DFT-PBEsol gives orthorhombic CN3NbTi3 (space group Pmm2, #25) a DOS within ~0.2 eV of EF of 0.381 states/eV per atom, an arithmetic mean of the Voigt and Reuss shear moduli of 198.3 GPa, a VRH Young's modulus of 487.7 GPa, a Poisson's ratio (Voigt–Reuss–Hill average) of 0.230, an aggregate compressional wave velocity VP of 9.566 km/s and a polycrystalline shear wave velocity of 5.668 km/s.
DFT-PBEsol predicts that orthorhombic Ag2PbS2Te2Zn (space group Fmm2, #42) has a DOS within ~0.2 eV of EF of 0.294 states/eV per atom.